First-principles data

## Rb3SrPu2O9 (space group Cm)
r²SCAN results
net moment: 0.00 μB/atom